r2SCAN+rVV10//rev-vdW-DF2 gives the reaction Ru(EtCp)(dmpd)* → Ru(cyclo[C(CH2CH3)CCHCHCH])(dmpd)* + H* on Ru(10-15) precovered with 5.9 CO per nm² (1.69 nm² cell, dmpd: 2,4-dimethylpentadienyl) (remark: the same calculation in rev-vdW-DF2 missed its lab check on clean surfaces' barriers; the barrier may be too high, as the path starts above the reactants' lowest state) a reaction barrier measured from the adsorbed reactant of 1.49 eV.